Calculated properties

1. Dy2Sc3S6 (space group C2/m): r2SCAN least plasma energy over polarisations 3.89 eV, share of sunlight that a flat surface absorbs 53 %, transmittance of daylight through a film 200 nm thick 8 %, ratio of the second-greatest to the greatest of the three principal plasma energies 0.89
2. carbon nitride imide (C₂HN₃): PBEsol largest longitudinal piezoelectric stress coefficient e 1.54 C/m², largest longitudinal piezoelectric strain coefficient d 2.4 pC/N, largest longitudinal piezoelectric voltage coefficient g 30.2 mV m/N, largest piezoelectric shear coefficient of any cut 4.3 pC/N, hydrostatic piezoelectric coefficient 2.4 pC/N, largest coupling k² of a plate's longitudinal thickness vibration 4.5 %
3. PrInO3 (space group Pnma): r2SCAN (remark: without LO-TO splitting) highest zone-center phonon frequency 614 cm⁻¹
4. monoclinic CsLiHfZrS₅ (space group Cm): r²SCAN, of the electrons alone, at long wavelengths birefringence 0.566, refractive index 2.222